At the r2SCAN meta-GGA level, P substituting for C (PC) in TiTaC₂ (R3̄m, no. 166) (on 1 of 14 sublattice sites) shows a substitutional energy of 1.64 eV.

According to SevenNet-l3i5 (machine-learned potential), I substituting for Se (ISe) in NbWS₂Se₂ (P6̄m2, no. 187) (on 1 of 8 sublattice sites) (remark: doubtful: it includes the strain energy of another functional's geometry) has a substitutional energy of 1.21 eV.

According to r2SCAN meta-GGA, Se substituting for P (site 2 of 3) in Ga2BP3 (Cc) (1 in 18) (remark: doubtful) has a substitutional energy of 1.14 eV.

At the DFT (PBE) level, Pb substituting for Al in AlBN2 (P-4m2) (1 in 8) shows a substitutional energy of 8.66 eV.

According to DFT (PBEsol), Co substituting for In (CoIn) in Sc₃In₂N₅ (C2/m, no. 12) (on 1 of 6 sublattice sites) (remark: doubtful: it includes the strain energy of another functional's geometry) has a substitutional energy of 0.98 eV.

At the DFT (PBEsol) level, Ge substituting for P (GeP) in Al₃PSb₂ (Cm, no. 8) (on 1 of 5 sublattice sites) (remark: doubtful) shows a substitutional energy of 1.52 eV.

According to DFT (PBE), S substituting for Cl in AgCl (R-3m) (under +2.4% of biaxial strain in the (111) plane, 1 in 16) (remark: doubtful: it includes the strain energy of another functional's geometry) has a substitutional energy of 1.23 eV.

At the DFT (PBE) level, Cd substituting for Mg (CdMg) (site 1 of 2) in MgZnO₂ (P3m1, no. 156) (on 1 of 8 sublattice sites) shows a substitutional energy of 3.49 eV.